diamond (C), substitutional niobium, charge 0, spin 1/2, about D2d symmetry, nucleus: C with 4 C at 1.49 to 1.56 Å, 2.6 Å from the atom with the most spin, mean of 8 alike by r2SCAN on HSE06 geometries (remark: in a test radical the isotropic part was over 25% off the all-electron value) -> A_iso(¹³C) 40.0 MHz, b(¹³C) (where A∥ = a + 2b) 1.88 MHz
4H-SiC (space group P6_3mc), defect pair of a substitutional beryllium impurity at the silicon site and a substitutional gallium impurity at the silicon site, 4H polytype, charge 0, spin 1/2, on the hexagonal site of Si and the hexagonal site of Si, about C1 symmetry, nucleus: C with 3 Si at 1.85 to 1.87 Å and 1 Be at 1.89 Å, with the most spin by HSE (remark: not fully relaxed; probably depends on the cell's size) -> A_iso(¹³C) 17.7 MHz, b(¹³C) (where A∥ = a + 2b) 17.3 MHz, integrated spin magnetization in the atom's Voronoi volume 0.169 electrons, Ns↑ − Ns↓ in the atom's PAW sphere 0.006 electrons, net p-electron spin within the atom's projector augmented-wave sphere 0.098 electrons